Calculated properties

HSE06 gives tetragonal TlPbLaSe6 [I422, No. 97] a computed smallest direct gap of 1.45 eV.

HSE06 predicts that tetragonal LiCu2F6 [P4_2/mnm, No. 136] has a computed smallest direct gap of 1.40 eV.

HSE06 gives Na3O(NO2) [Amm2] a computed smallest direct gap of 2.64 eV.

HSE06 predicts that tetragonal KLaTe4 [P4/nbm, No. 125] has a computed smallest direct gap of 1.82 eV.